Simulation summary

r2SCAN meta-GGA gives the Sc_Hf-La_Zr complex in HfZrO4 (Pc) (polar orthorhombic phase, Hf and Zr in alternate (001) planes, charge 0, atom: O with 1 O at 1.49 Å, 1 Sc at 2.14 Å, 1 Zr at 2.15 Å and 1 La at 2.55 Å, 2.1 Å from the defect) a Bader charge of O (ground state) of -0.74 e and a change in the Bader charge of O (from the perfect crystal) of 0.58 e.
DD-PBE0 on r²SCAN geometries predicts that Ti_i in CDO (SiCOH), CH3/Si = 2/3 (mean over cells' lowest sites) (remark: not checked against measurements; the glass is a bond-switching model) has a transition level above valence band (+2/+1) of 5.61 eV.
DD-PBE0 on HSE06 geometries predicts that Si on B's site next to a vacancy of B in BN (F-43m) (charge +1, spin 3/2, about Cs symmetry, nucleus: N with 3 B at 1.53 Å, with the most spin) has an isotropic ¹⁴N hyperfine coupling a of 15.9 MHz, an axial ¹⁴N hyperfine coupling b (A∥ = a + 2b) of 12.2 MHz, a quadrupole coupling eQVzz/h of ¹⁴N of 2.86 MHz and a net spin on the atom (in its Voronoi cell) of 0.695 electrons.
r²SCAN on r²SCAN+rVV10 geometries predicts that intact adsorbed MoF6 on hydroxylated β-Ga2O3(010) surface with 5.8 terminal and 5.8 bridging OH groups per nm² (coverage 0.73 per nm²) (remark: at best metastable, as a reacted form is lower; a bond of the surface opens) has a shift of the vacuum level by the adsorbate (relative to the adsorbate-free surface) of 0.23 eV.